DFT (r2SCAN) run on Sr-La-Pd-Ag compound SrLaPdAg (Amm2) finished: CIELAB lightness L* = 76, CIE a* = -1, b* = 3, chroma C* = 4
DFT (r2SCAN) run on Ag1 Cu1 P1 S4 (I-4) finished: P–S nearest-neighbor distance = 2.05 Å, Cu–S nearest-neighbor distance = 2.27 Å, Ag–S nearest-neighbor distance = 2.52 Å
r2SCAN+rVV10 run on barium sulfide (Ba6S5) (C2/m) finished: bulk modulus = 36 GPa
DFT (r2SCAN) run on P2 Si2 Ta1 Ti1 (P4mm) (remark: metallic, and in good metals electrons carry most of the heat) finished: electronic contribution to the thermal conductivity (WF law, PBEsol, 300 K) = 36 W/m·K, K/G = 1.82, longitudinal sound velocity = 6.62 km/s, sound velocity vT (shear mode) = 3.73 km/s, average sound velocity = 4.15 km/s, Debye temperature (ΘD) = 502 K, lower limit of lattice thermal conductivity = 1.3 W/m·K